amorphous In-Ga-Zn oxide (In:Ga:Zn = 1:4:1), Ga atom (neighbours O at 1.85, 1.85, 1.88 and 1.88 Å; nearest metal Ga at 3.02 Å; 2.41 Å from the defect) at an O vacancy holding two H (charge +1; as two H on metals; the missing O was bonded to 3 Ga and 1 Zn; nearest metals Ga at 1.8 Å, Ga at 2.0 Å, Ga at 2.4 Å, Zn at 2.5 Å and Ga at 3.5 Å) by HSE06 on r²SCAN geometries (remark: a learned potential made the glass; the structure isn't a minimum in HSE06; this method's Ga and In couplings were 30 to 70% too small in two measured radicals; the isotropic part lacks core polarization; this form is never the stable one in HSE06) -> isotropic ⁶⁹Ga hyperfine coupling -16.0 MHz, principal ⁶⁹Ga hyperfine value (smallest in size) -15.4 MHz, principal ⁶⁹Ga hyperfine value (middle in size) -16.1 MHz, principal ⁶⁹Ga hyperfine value (largest in size) -16.3 MHz
amorphous ternary oxide containing gallium and zinc in a mole ratio of 5 to 1, Ga atom (neighbours O at 1.83, 1.84, 1.85 and 1.91 Å; H at 1.94 Å; nearest metal Zn at 2.90 Å; 1.94 Å from the defect) at interstitial H (charge 0; as H on metal; nearest metals Zn at 1.9 Å, Ga at 1.9 Å, Ga at 2.2 Å, Ga at 2.9 Å and Zn at 2.9 Å) by LAK on r²SCAN geometries (remark: a learned potential made the glass; the isotropic part lacks core polarization; this form is never the stable one in HSE06) -> isotropic ⁶⁹Ga hyperfine coupling -81.5 MHz, principal ⁶⁹Ga hyperfine value (smallest in size) -63.9 MHz, principal ⁶⁹Ga hyperfine value (middle in size) -88.9 MHz, principal ⁶⁹Ga hyperfine value (largest in size) -91.7 MHz
non-crystalline In–Ga–Zn oxide with [In]:[Ga]:[Zn] = 1:1:2, Ga atom (neighbours O at 1.81, 1.83 and 1.87 Å; nearest metal Zn at 2.77 Å; 1.87 Å from the defect) with the most spin in its sphere at an O vacancy (charge +1; the missing O was bonded to 1 In, 1 Ga and 2 Zn; nearest metals Ga at 1.9 Å, Zn at 1.9 Å, In at 2.1 Å, Zn at 2.4 Å and In at 3.3 Å) by HSE06 on r²SCAN geometries (remark: not checked against measurements; a learned potential made the glass; it may ionize in a larger cell; this method's Ga and In couplings were 30 to 70% too small in two measured radicals; the isotropic part lacks core polarization; this form is never the stable one in HSE06) -> isotropic ⁶⁹Ga hyperfine coupling 1015 MHz, principal ⁶⁹Ga hyperfine value (smallest in size) 957 MHz, principal ⁶⁹Ga hyperfine value (middle in size) 960 MHz, principal ⁶⁹Ga hyperfine value (largest in size) 1127 MHz
InGaZnO₄ quenched into the amorphous state at 270 K ps⁻¹, Ga atom (neighbours O at 1.80, 1.84 and 1.85 Å; nearest metal Zn at 2.88 Å; 1.98 Å from the defect) with the most spin in its sphere at an O vacancy (charge +1; the missing O was bonded to 2 Ga and 1 Zn; nearest metals Ga at 1.8 Å, Ga at 2.0 Å, Zn at 2.5 Å, Zn at 3.1 Å and In at 3.3 Å) by HSE06 on r²SCAN geometries (remark: not checked against measurements; a learned potential made the glass; this method's Ga and In couplings were 30 to 70% too small in two measured radicals; the isotropic part lacks core polarization; this form is never the stable one in HSE06) -> isotropic ⁶⁹Ga hyperfine coupling 884 MHz, principal ⁶⁹Ga hyperfine value (smallest in size) 837 MHz, principal ⁶⁹Ga hyperfine value (middle in size) 839 MHz, principal ⁶⁹Ga hyperfine value (largest in size) 975 MHz
Ga₂O₃ with an amorphous structure, Ga atom (neighbours O at 1.82, 1.86 and 1.90 Å; nearest metal Ga at 2.94 Å; 4.78 Å from the defect) with the most spin in its sphere at an O vacancy holding one H (charge 0; as H on metal; the missing O was bonded to 3 Ga; nearest metals Ga at 1.8 Å, Ga at 1.8 Å, Ga at 1.9 Å, Ga at 3.1 Å and Ga at 3.7 Å) by HSE06 on r²SCAN geometries (remark: not checked against measurements; a learned potential made the glass; this method's Ga and In couplings were 30 to 70% too small in two measured radicals; the isotropic part lacks core polarization; this form is never the stable one in HSE06) -> isotropic ⁶⁹Ga hyperfine coupling 2479 MHz, principal ⁶⁹Ga hyperfine value (smallest in size) 2399 MHz, principal ⁶⁹Ga hyperfine value (middle in size) 2403 MHz, principal ⁶⁹Ga hyperfine value (largest in size) 2636 MHz
amorphous In-Ga oxide (In:Ga = 3:1), Ga atom (neighbours O at 1.83, 1.84 and 1.84 Å; nearest metal Ga at 2.92 Å; 1.72 Å from the defect) with the most spin in its sphere at an O vacancy (charge +1; the missing O was bonded to 1 In and 2 Ga; nearest metals Ga at 1.7 Å, Ga at 2.2 Å, In at 2.2 Å, In at 3.2 Å and Ga at 3.2 Å) by r2SCAN (remark: not checked against measurements; a learned potential made the glass; this method's Ga and In couplings were 30 to 70% too small in two measured radicals; the isotropic part lacks core polarization; this form is never the stable one in HSE06) -> isotropic ⁶⁹Ga hyperfine coupling 1605 MHz, principal ⁶⁹Ga hyperfine value (smallest in size) 1535 MHz, principal ⁶⁹Ga hyperfine value (middle in size) 1536 MHz, principal ⁶⁹Ga hyperfine value (largest in size) 1742 MHz
amorphous ternary oxide containing gallium and zinc in a mole ratio of 1 to 5, Ga atom (neighbours O at 1.85, 1.86 and 1.88 Å; nearest metal Zn at 2.89 Å; 1.75 Å from the defect) with the most spin in its sphere at an O vacancy holding one H (charge 0; as H on metal; the missing O was bonded to 1 Ga and 3 Zn; nearest metals Ga at 1.7 Å, Zn at 2.1 Å, Zn at 2.1 Å, Zn at 2.5 Å and Ga at 3.2 Å) by r2SCAN (remark: not checked against measurements; a learned potential made the glass; this method's Ga and In couplings were 30 to 70% too small in two measured radicals; the isotropic part lacks core polarization; this form is never the stable one in HSE06) -> isotropic ⁶⁹Ga hyperfine coupling 2161 MHz, principal ⁶⁹Ga hyperfine value (smallest in size) 2087 MHz, principal ⁶⁹Ga hyperfine value (middle in size) 2089 MHz, principal ⁶⁹Ga hyperfine value (largest in size) 2308 MHz
amorphous ternary oxide containing gallium and zinc in a mole ratio of 1 to 1, Ga atom (neighbours O at 1.84, 1.92, 1.98 and 2.12 Å; nearest metal Zn at 2.67 Å; 1.59 Å from the defect) at an O vacancy (charge +1; the missing O was bonded to 1 Ga and 2 Zn; nearest metals Ga at 1.6 Å, Zn at 1.6 Å, Zn at 2.5 Å, Ga at 3.3 Å and Ga at 3.3 Å) by r2SCAN (remark: not checked against measurements; a learned potential made the glass; this method's Ga and In couplings were 30 to 70% too small in two measured radicals; the isotropic part lacks core polarization; this form is never the stable one in HSE06) -> isotropic ⁶⁹Ga hyperfine coupling 1264 MHz, principal ⁶⁹Ga hyperfine value (smallest in size) 1217 MHz, principal ⁶⁹Ga hyperfine value (middle in size) 1219 MHz, principal ⁶⁹Ga hyperfine value (largest in size) 1356 MHz